Calculated properties

1. tetragonal SrZrO3: DFT-r2SCAN formation energy -3.58 eV per atom [observed: SrZrO3 (Pnma): formation enthalpy = -1767.3 kJ/mol, or -3.6634 eV/atom (298 K)]
2. TiVBr2Cl2 (P2/m): r2SCAN+U+rVV10 (remark: the magnetic order is undecided) largest atomic moment 2.49 μB, magnetisation 0.08 T, lead of parallel spins over the best other order -29.7 meV per magnetic atom
3. Li2Au2In (P41212): DFT-r2SCAN formation energy -0.45 eV per atom
4. RbNi3O4 (P4/mmm): DFT-HSE06 calculated band gap 2.24 eV